First-principles data

Calculations on antipolar orthorhombic (Pbca) Hf0.5Zr0.5O2 with Gd on 6.25% of the cation sites and compensating vacancies on 1.56% of the O sites (clamped to the polar phase's (001) plane at -2% biaxial strain, in its own lowest orientation, one quasi-random Hf15Zr15Gd2O63 cell) with HSE06 on r2SCAN+rVV10 geometries (remark: not checked against measurements; 4f levels left out) yield a calculated bandgap energy (counting any defect levels) of 5.06 eV.
With PBEsol + Landauer transport, we obtain for the bcc Mo(110) / bcc W(110) junction (the lowest in energy of 3 small samples, listed from the bottom up, strained by up to 0.3%, close-packed rows parallel, with about 25% of the atoms exchanged at random between the two interfacial planes) (remark: the same calculation in r2SCAN missed its lab check on sharp joins of pure metals; the mixing is imposed, and needn't be stable) a specific resistance of 0.254 fΩ m², an average electron reflection coefficient, incident from the bottom Mo of 32.0 %, an average probability that an electron coming from the upper W is reflected of 8.93 % and a Landauer conductance per unit area of 0.8045 ×10¹⁵ S/m².
Calculations on thermal ALD of RuSi on Ru/Si-terminated CsCl-type RuSi(110) from Ru(acac)3, then SiH3N(CH3)2 (doses: 10 Pa for 2 s then 100 Pa for 10 s, with 5 s purges, acac: acetylacetonate) with a mean-field microkinetic model on RPBE//rev-vdW-DF2 (worse than guessing on published processes) (remark: this model missed its lab check; the model has no sink for the precursor's carbon, so any that stays limits growth; saturation is unsure, as dense layers rebuild the surface; no growth of RuSi; that may be false, as this functional puts deposition too far uphill) yield a net Ru GPC at 300 °C of 0.00 atoms/nm², a net Si GPC at 300 °C of 0.00 atoms/nm², a net Ru GPC at 400 °C of 0.00 atoms/nm² and a net Si GPC at 400 °C of 0.00 atoms/nm².
With DFT (PBEsol), we obtain for the Σ57 (227)[1-10] symmetric tilt grain boundary in CsCl-type IrAl (remark: not checked against measurements) a W_sep (work of separation) of 3.99 J m⁻².
Calculations on the gas-phase dissociative ionization e⁻ + Se(NH2)(OiPr) → Se(OiPr)⁺ + NH2 + 2 e⁻ with PBE0-D3(BJ)//ωB97X-D3(BJ) (remark: not checked against measurements) yield a thermodynamic threshold (T = 0 K) of 10.85 eV.
Calculations on a peroxide defect (q = +2) formed by hole self-trapping in amorphous In-Zn oxide with In:Zn = 5:1 (on atoms within a few Å of an O site at the VBM, initially bonded to Zn (1.87 Å), Zn (1.88 Å) and In (2.07 Å), EF at the CBM, relative to the defect-free film) with DD-PBE0 (remark: a learned potential made the glass; not checked against measurements, and a related check on crystals missed; one site in one model) yield a defect formation energy E^f[X^q] for q = +2 of 2.77 eV.
Calculations on BaTiO3 (space group P4mm, tetragonal) (tetragonal perovskite structure, in tension along [100], other stresses relaxed) with RPBE (remark: in r2SCAN the structure is unstable, or nearly so, even before it's strained) yield a true tensile stress at 30% strain of 15.5 GPa and a true tensile stress at 32.5% strain of 15.2 GPa.
Calculations on the decomposition of adsorbed SiIN(C(CH3)(NCH3))(CH3) to adsorbed Me-amd and SiI on Ni-terminated δ-phase Ni2Si(100) (lattice parameters b < a < c) (Me-amd: N,N'-dimethylacetamidinate) with r2SCAN+rVV10//rev-vdW-DF2 (remark: not checked against measurements; an adsorbate has partly split; a bond is so stretched that an adsorbate may be little more than its pieces) yield an energy change of the surface reaction, each species adsorbed on its own of 0.13 eV.
With ωB97M-V//ωB97X-D3(BJ), we obtain for dissociative ionization of gaseous NbF5(AsH3) to NbF5⁺ + AsH3 + 2e⁻ by electron impact (remark: not checked against measurements) a thermodynamic threshold (T = 0 K) of 13.58 eV.
With DLPNO-CCSD(T)/CBS//B3LYP-D4 plus ωB97M-V/SMD solvation with no outer waters and a literature proton hydration energy, we obtain for the dissociation C2H8O7P2 ⇌ C2H7O7P2⁻ + H⁺ in water (ligand, in any protonation state: 1-hydroxyethane-1,1-diphosphonate) (remark: the same calculation in ωB97M-V/SMD missed its lab check; the method's mean absolute error on like measurements is 3.2 log units) a dissociation constant (pKa, 25 °C) of -2.0.
Calculations on cyclo[CH(CH2CH3)CH2CH2CH2CH2]* → cyclo[C(CH2CH3)CH2CH2CH2CH2]* + H* on Ru(10-11) with rev-vdW-DF2 (remark: this method missed its lab check) yield a reaction barrier measured from the adsorbed reactant of 0.57 eV and a transition-state energy relative to the gas-phase reactant of -0.34 eV.
Calculations on a Zn atom (bonded to 4 O at 1.94 to 1.99 Å) in amorphous phase of In-Ga-Zn-O with 3:1:2 cation stoichiometry (pristine structure from quench run 3) with r2SCAN meta-GGA (remark: such values missed their lab check; a learned potential made the glass) yield a QCC C_Q for Zn-67 of -8.2 MHz and a η (EFG) of 0.66.
Calculations on antipolar orthorhombic Pbca HfO2 with 1.56% uncompensated O vacancies on the O sites (sharing the in-plane lattice of the polar phase's (001) film at -2% biaxial strain, in the orientation where its own energy is lowest, Hf32O63 computational cell) with r2SCAN+rVV10 yield an average AIM (Bader) charge of Hf of 2.69 e and an average AIM (Bader) charge of O of -1.37 e.
With RPBE//rev-vdW-DF2, we obtain for the surface step Si2H6* + Cl* → SiH3SiH2* + HCl* on an Mo(110) slab carrying 8.9 preadsorbed Cl atoms per nm² (surface cell area 1.12 nm²) (remark: not checked against measurements; an adsorbed state may be short-lived) an energy change of the surface reaction, each species adsorbed on its own of 0.53 eV.
Calculations on the gas-phase reaction B(vinyl)Cl2 → BHCl2 + C2H2 with ωB97M(2)//PBE0-D3(BJ) (remark: not checked against measurements) yield a single-step enthalpy barrier at 298 K of 251.3 kJ/mol.
With r2SCAN meta-GGA, we obtain for a Ga atom (neighbours O at 1.81, 1.87, 1.90, 1.97 and 2.21 Å; nearest metal Ga at 2.81 Å; 4.44 Å from the defect) at an O vacancy (charge +1; the missing O was bonded to 3 Ga; nearest metals Ga at 1.7 Å, Ga at 2.3 Å, Ga at 3.1 Å, Ga at 3.3 Å and Ga at 3.6 Å) in amorphous Ga2O3 (remark: not checked against measurements; a learned potential made the glass; this method's Ga and In couplings were 30 to 70% too small in two measured radicals; the isotropic part lacks core polarization; this form is never the stable one in HSE06) an isotropic ⁶⁹Ga hyperfine interaction A_iso of 58.6 MHz, a ⁶⁹Ga principal hyperfine coupling (smallest in magnitude) of 57.6 MHz, a principal ⁶⁹Ga hyperfine coupling constant of intermediate magnitude of 58.6 MHz and a principal ⁶⁹Ga HFCC (largest in magnitude) of 59.7 MHz.
Calculations on an oxygen interstitial defect (O_i) in GaAs (charge -2, atom: As with 4 Ga at 2.42 to 2.45 Å and 1 O at 2.97 Å, 3.0 Å from the defect) with HSE06 ΔSCF on r2SCAN geometries (remark: such values missed their lab check; one k-point can split like atoms by about 0.3 eV) yield an As 3d BE shift vs. pristine crystal of -0.70 eV.
With r2SCAN+rVV10//rev-vdW-DF2, we obtain for the reaction 1/2 [CoCl2]2(g) + 3 SiH3CH3(g) → CoSi2(s) + SiCl2(g) + 3 H2(g) + 3 CH4(g) (remark: this method missed its lab check, putting depositions too far uphill) a ZPE-uncorrected reaction energy (electronic energies only) of -2.51 eV, a Gibbs free energy of reaction at 200 °C and 1 bar partial pressure of each gas of -4.10 eV, a Gibbs free energy of reaction at 300 °C and 1 bar partial pressure of each gas of -4.43 eV and a Gibbs free energy of reaction at 400 °C and 1 bar partial pressure of each gas of -4.76 eV.
With rev-vdW-DF2//r2SCAN+rVV10, we obtain for the etch step (*Si)3Si• + CCl4(g) → (*Si)3SiCl + CCl3(g) (the dangling bond taking Cl from CCl4) on Si(111) whose top-layer Si atoms each carry one F (1.15 nm² surface cell) (remark: not checked against measurements) a reactant adsorption energy before reaction (negative means binding) of -0.43 eV, an energy of reaction between the separated reactants and the separated products of -1.21 eV, an energy of the adsorbed product state with respect to the separated reactants of -1.44 eV and a desorption energy of the product molecule of 0.24 eV.
Calculations on an O atom (bonded to 1 In, 1 Ga and 1 Zn; 2.60 Å from the defect) at interstitial H (charge -1; as H on metal; nearest metals Zn at 1.7 Å, Ga at 1.7 Å, Ga at 3.1 Å, In at 3.4 Å and In at 3.4 Å) in amorphous InGaZnO4 with r2SCAN meta-GGA (remark: such values missed their lab check; a learned potential made the glass; usually not the lowest form at this charge; includes a lasting rearrangement of the glass) yield a NQCC C_Q for ¹⁷O of 4.82 MHz and a η (EFG) of 0.49.
Calculations on the reaction HfCp(NMe2)3 → Hf(C5H5)(NMe2)2* + NMe2* (HfCp(NMe2)3 = (cyclopentadienyl)tris(dimethylamido)hafnium) on amorphous Ta2O5 surface with an OH density of 4.7 nm⁻² (1.27 nm² supercell) with r2SCAN+rVV10 (remark: this method missed its lab check on barriers; one patch of a glass that a learned potential made; the slab has a lower form) yield an activation barrier relative to the adsorbed state of 0.34 eV and a TS energy relative to separated reactants of -1.70 eV.
Calculations on a surface Al atom (bonded to 5 O; 1.4 Å below the adsorbate-free surface's top heavy atom) beside the adsorbed product of the step O-H* + WF6 → O-WF5* + HF on hydroxyl-covered (0001) face of alpha-Al2O3 bearing 15.3 bridged OH groups per square nanometre (at a coverage of 0.73/nm²) with HSE06 ΔSCF on r2SCAN+rVV10 geometries (remark: its lab check passed, but had no case like this; the product may have lower forms) yield an Al 2p3/2 binding energy shift relative to the substrate peak of 0.41 eV.
Calculations on the aqueous cleavage of the Si-Si bond of SiH(OSiH3)(SiH3)-SiH3 (a cluster model of silicon's native oxide) by HF2⁻ (3 further explicit waters, etchant at 1 mol/L, associative path) with LC-ωPBE-D3(BJ)/SMD//B3LYP-D4 (remark: this method missed its lab check; the change with temperature is unreliable; rough, as its top isn't a saddle) yield a log10 k (Eyring, per bond, k in s⁻¹, 80 °C, 1 M etchant) of -1.8.
Calculations on a vacancy of C next to a vacancy of Si in 3C-SiC (space group F-43m) (3C polytype, charge 0, spin 1, about C3v symmetry, nucleus: Si with 4 C at 1.88 to 1.89 Å, 4.65 Å from the atom with the most spin, mean of 3 alike) with DD-PBE0 on HSE06 geometries yield an integrated spin magnetization in the atom's Voronoi volume of 0.004 electrons.